With GGA-PBEsol, we obtain for aluminum at the coincidence-lattice interface of rhodium (111) with the nitrogen-terminated (111) face of TiN (area per solute 1.00 nm², supercell with 16:13 surface cells, rotation angle 13.9°, in-plane strains in TiN of -0.4% and -0.4%) (remark: not checked against measurements; an idealized interface, with no sites tried inside the TiN) a segregation energy from a substitutional site in bulk Rh (negative if bound) (most stable site) of -0.21 eV.
Calculations on gaseous Bi(SiH3)3⁺ (doublet, cation of: tris(silyl)bismuth) with ωB97X-D3(BJ) yield a Hirshfeld charge on the Bi atom of 0.29 e, a Hirshfeld charge on each silyl ligand of 0.24 e, a Hirshfeld spin population on the Bi atom of 0.74 and a Hirshfeld spin population on each silyl ligand of 0.09.